DFT results

Compound  Space group  Case  Method  Remark  Result
zinc sulfate (ZnSO4)  Cmcm  (110) face, terminated by O over S and 2 O  DFT-r2SCAN  -  surface energy γ 0.73 J/m^2
ZnBeSe2  I-42d  self-trapped hole  DFT-r2SCAN  no self-trapped carrier was found  EST 0.00 eV